DFT results

We ran HSE06 on the (11-20) face of gold aluminum sulfide (AuAlS$_2$) (P6$_3$/mmc) (AuAlS$_2$-terminated, with AuAlS$_2$ beneath, from the bulk band edges) and found that its valence band maximum below the vacuum level is 6.66 eV.